Computed values

α-cristobalite SiO2(101) with 4.9 single silanols per nm², O atom (in Cl3HMoO2; bonded to O and Mo) of the adsorbed product of the step O-MoCl4* + H2O2 → O-MoCl3(OOH)* + HCl (earlier: MoCl5 binds at O-H and loses Cl as HCl), coverage 0.61 per nm² by HSE06 ΔSCF on r2SCAN+rVV10 geometries (remark: its lab check passed, but had no case like this; the product may have lower forms; less sure, as electrons probably drifted into a level that the hole pulls down) → O 1s binding energy (referenced to the vacuum level of the adsorbate-free surface, calibrated to one measured line) 539.32 eV, O 1s CLS relative to the substrate component 1.37 eV
amorphous HfO2 with 6.7 OH per nm², surface O atom (bonded to H and Hf, and to Si of the adsorbate; donating an H bond to Cl; 0.1 Å below the adsorbate-free surface's top heavy atom; one of 2 alike) beside intact adsorbed Si2Cl6, coverage 0.84 per nm² by r2SCAN ΔSCF on r2SCAN+rVV10 geometries (remark: its lab check passed, but had no case like this; one small patch, and a learned potential made the glass; at best metastable, as a reacted form is lower) → O 1s binding energy (referenced to the vacuum level of the adsorbate-free surface, calibrated to one measured line) 536.75 eV, O 1s CLS relative to the substrate component 2.41 eV, initial-state component of the O 1s binding energy shift with respect to the substrate line 1.34 eV, ΔBE_final(O 1s) vs. substrate peak 1.07 eV